When rock-salt InN (Fm-3m) is calculated with HSE06 (remark: or more), the minimum vertical separation between the two lowest conduction bands near the CBM (HSE06) is 3 eV and the minimum direct CB1–CB2 splitting near the CBM (HSE06, up to 5 eV) is 5.00 eV. When delafossite CuInO2 (R-3m) is calculated with HSE06 (remark: or more), the minimum vertical separation between the two lowest conduction bands near the CBM (HSE06) is 3 eV. When weberite Sr2Sb2O7 is calculated with HSE06 (remark: or more), the minimum vertical separation between the two lowest conduction bands near the CBM (HSE06) is 3 eV.